DFT results

- tantalum carbide (Fm-3m), iridium diffusing by the vacancy mechanism, replacing tantalum, with a tantalum-site vacancy as its partner: optB86b-vdW on r²SCAN geometries (remark: not checked against measurements) binding energy of the solute–vacancy pair (positive values mean binding) 0.38 eV
- AlOs (Pm-3m), indium diffusing by the vacancy mechanism, replacing aluminum, with an aluminum-site vacancy as its partner: PBEsol on r²SCAN geometries (remark: not checked against measurements; in the lowest pair an atom of Os has filled the Al vacancy and left its own site empty) binding energy of the solute–vacancy pair (positive values mean binding) 0.63 eV